Calculated properties

Formula; Space group; System; lab value; Method; Remark; Result
tetragonal TiAg2BeSe4; I-42m; -; -; r2SCAN; doubtful; "mean electronic relative permittivity 8.385; long-wavelength refractive index (mean over directions) 2.896"
Mo6RhNi; Pm-3; -; -; HSE06; -; density of states within about 0.2 eV of the Fermi level 1.012 states/eV per atom
rhombohedral Al2In3P2Sb3; R3m; on the lattice of Ga3Al2P2Sb3; -; r2SCAN+SOC; -; density of states within about 0.2 eV of the Fermi level 0.091 states/eV per atom
cubic GaNiPdZr; F-43m; -; -; r2SCAN; -; "density of states within about 0.2 eV of the Fermi level 0.695 states/eV per atom; mean Fermi velocity 3.705 10⁵ m/s"
rhombohedral cesium niobate; R3m; -; -; PBEsol; doubtful: the cell is unstable against strain in DFT; "elastic constant C11 156.3 GPa; elastic constant C12 47.22 GPa; elastic constant C13 15.78 GPa; elastic constant C33 164.3 GPa; elastic constant C44 9.54 GPa"
orthorhombic indium phosphide; Cmc21; -; InP (zincblende, F-43m): bulk modulus = 72 GPa; r2SCAN; -; bulk modulus 68 GPa
hexagonal NiMn5; P-62m; -; -; MACE-MPA-0 (machine-learned potential); -; bulk modulus 127 GPa
cubic FeZrBa2O6; Fm-3m; -; -; r2SCAN+rVV10; -; "density of states within about 0.2 eV of the Fermi level 0.157 states/eV per atom; spin polarisation near the Fermi level 100 %; largest spin moment on one atom 3.527 μB"
trigonal sodium yttrium sulfide; P-3m1; -; -; WC; -; formation energy -1.87 eV per atom
tetragonal SnIn; P4/mmm; -; -; PBEsol; -; volume 26.1 Å³ per atom
NaS; P-6m2; -; -; RS-DDH; -; computed smallest direct gap 3.353 eV
hexagonal Ir3Co2Ti3; P-62m; -3.6% uniaxial strain along [0001]; -; r2SCAN+SOC; -; "density of states within about 0.2 eV of the Fermi level 0.961 states/eV per atom; energy relative to the unstrained cell 14.80 meV/atom; uniaxial stress, positive in tension -9.690 GPa"
monoclinic Al2GaIn3Sb6; Cm; -; -; AM05; doubtful: it includes the strain energy of another functional's geometry; energy of mixing from Ga2AlSb3 and In2AlSb3 in the Cm structure -0.023 meV/atom
tetragonal Zn3Cu2Nb; P4/mmm; -; -; PBEsol; -; "resistivity times mean free path, ρλ (in the basal plane) 8.335 10⁻¹⁶ Ω m²; resistivity times mean free path, ρλ (along c) 11.65 10⁻¹⁶ Ω m²; Poisson's ratio (Hill average) 0.314; longitudinal speed of sound in a polycrystal 5.159 km/s; transverse speed of sound in a polycrystal 2.686 km/s; elastic Debye temperature 377.1 K"
hexagonal Cu2LaSi3; P6/mmm; -; -; LDA; -; lowest optical phonon at the zone centre (negative if imaginary) 111.5 cm⁻¹
triclinic Sn2Zn2Cu4Se7S; P1; -; -; r2SCAN; -; volume 22.7 Å³ per atom